We ran PET-OMat-S+D3(BJ) (machine-learned potential) on GaAlP2 (space group P3m1) (-2% biaxial strain in the (0001) plane) and found that its E_strained − E_unstrained is 10.25 meV per atom and its average in-plane normal stress (+ tensile, − compressive) is -4.203 GPa.

When B2NP (space group Cm) (+1.5% uniaxial strain along [010], other dimensions held) is calculated with GFN1-xTB (tight binding), the E_strained − E_unstrained is 3.498 meV per atom and the tension-positive uniaxial stress is 7.720 GPa.

We ran PBE on cassiterite (SnO2) (biaxial ε∥ = -1%, (001) plane) and found that its E_strained − E_unstrained is 2.374 meV per atom and its average in-plane normal stress (+ tensile, − compressive) is -2.723 GPa.

We ran Tersoff (force field) on ordered Ge0.75Si0.25 (space group P-4m2) (biaxial ε∥ = +1.5%, (001) plane) and found that its E_strained − E_unstrained is 4.603 meV per atom and its average in-plane normal stress (+ tensile, − compressive) is 2.203 GPa.

We ran PET-MAD-S 1.6 (machine-learned potential) on cubic BAs (space group F-43m) (uniaxially strained by +3.6% along [111]) and found that its E_strained − E_unstrained is 16.09 meV per atom and its tension-positive uniaxial stress is 10.22 GPa.

We ran PET-MAD-S 1.6 (machine-learned potential) on fluorite CdF2 (space group Fm-3m) (uniaxially strained by -2% along [001]) and found that its E_strained − E_unstrained is 2.497 meV per atom and its tension-positive uniaxial stress is -3.125 GPa.

We ran RPBE on ordered AlP0.5As0.5 (space group P-4m2) (biaxial ε∥ = +3%, (001) plane) and found that its E_strained − E_unstrained is 13.68 meV per atom and its average in-plane normal stress (+ tensile, − compressive) is 3.141 GPa.

We ran PET-OMat-S+D3(BJ) (machine-learned potential) on zinc-blende InP (space group F-43m) (+2% uniaxial strain along [111]) and found that its E_strained − E_unstrained is 3.124 meV per atom and its tension-positive uniaxial stress is 2.029 GPa.

When L12 TiPd3 (space group Pm-3m) (+1.6% uniaxial strain along [001]) is calculated with MEAM (force field), the E_strained − E_unstrained is 0.901 meV per atom and the tension-positive uniaxial stress is 1.251 GPa.

We ran MEAM (force field) on α-Ti (biaxial ε∥ = -0.8%, (0001) plane) and found that its E_strained − E_unstrained is 1.382 meV per atom and its average in-plane normal stress (+ tensile, − compressive) is -1.597 GPa.

We ran PET-OMat-S (machine-learned potential) on ZnMgSSe (space group Pmm2) ((010) in-plane biaxial strain of +2.4%, no out-of-plane cell relaxation) and found that its E_strained − E_unstrained is 10.23 meV per atom and its average in-plane normal stress (+ tensile, − compressive) is 2.763 GPa.

We ran EAM (force field) on β-AlCo ((001) in-plane biaxial strain of -1.5%, no out-of-plane cell relaxation) and found that its E_strained − E_unstrained is 5.446 meV per atom and its average in-plane normal stress (+ tensile, − compressive) is -4.712 GPa.

We ran Stillinger-Weber (force field) on ZnTe (biaxial ε∥ = +1%, (001) plane) and found that its E_strained − E_unstrained is 1.229 meV per atom and its average in-plane normal stress (+ tensile, − compressive) is 0.700 GPa.

We ran PET-OMAD-S (machine-learned potential) on rock-salt TiN (space group Fm-3m) (+0.8% uniaxial strain along [111]) and found that its E_strained − E_unstrained is 0.659 meV per atom and its tension-positive uniaxial stress is 2.832 GPa.

We ran PET-OMAD-S (machine-learned potential) on AlCaSiH (space group P3m1) ((0001) in-plane biaxial strain of -3%, no out-of-plane cell relaxation) and found that its E_strained − E_unstrained is 19.60 meV per atom and its average in-plane normal stress (+ tensile, − compressive) is -6.673 GPa.

We ran PET-OMAD-S (machine-learned potential) on Sc2InN3 (space group I4/mmm) (+2.4% uniaxial strain along [001], other dimensions held) and found that its E_strained − E_unstrained is 5.650 meV per atom and its tension-positive uniaxial stress is 6.175 GPa.

When ordered Ga0.5Al0.5N (space group P4/mmm) (+1.5% strain along [110], no Poisson relaxation) is calculated with PBEsol, the E_strained − E_unstrained is 2.115 meV per atom and the tension-positive uniaxial stress is 5.507 GPa.

We ran SevenNet-0 (machine-learned potential) on HfSiC2 (space group P3m1) (-2.4% uniaxial strain along [1-100], other dimensions held) and found that its E_strained − E_unstrained is 7.515 meV per atom and its tension-positive uniaxial stress is -7.876 GPa.

We ran r2SCAN on HgBaO2 (space group R-3m) (biaxial ε∥ = -1%, (0001) plane) and found that its E_strained − E_unstrained is 1.250 meV per atom and its average in-plane normal stress (+ tensile, − compressive) is -0.663 GPa.

When 2H-ZnS (biaxial ε∥ = +1%, (0001) plane) is calculated with Stillinger-Weber (force field), the E_strained − E_unstrained is 1.129 meV per atom and the average in-plane normal stress (+ tensile, − compressive) is 0.910 GPa.

We ran MACE-MPA-0 (machine-learned potential) on RuO2 (space group P42/mnm) (+3% biaxial strain in the (001) plane) and found that its E_strained − E_unstrained is 13.22 meV per atom and its average in-plane normal stress (+ tensile, − compressive) is 6.383 GPa.

When ordered Si0.5Ge0.25Sn0.25 (space group P-4m2) (biaxial ε∥ = -1%, (001) plane) is calculated with r2SCAN, the E_strained − E_unstrained is 2.116 meV per atom and the average in-plane normal stress (+ tensile, − compressive) is -1.372 GPa.

When hcp Zn (space group P63/mmc) (+3.6% uniaxial strain along [11-20], other dimensions held) is calculated with r2SCAN (remark: doubtful: the k-mesh, or the interpolation on it, may be too coarse), the E_strained − E_unstrained is 10.41 meV per atom and the tension-positive uniaxial stress is 5.942 GPa.

We ran SevenNet-l3i5 (machine-learned potential) on ordered Sc0.5Al0.5N (space group P3m1) (biaxial ε∥ = +0.8%, (0001) plane) and found that its E_strained − E_unstrained is 1.173 meV per atom and its average in-plane normal stress (+ tensile, − compressive) is 1.823 GPa.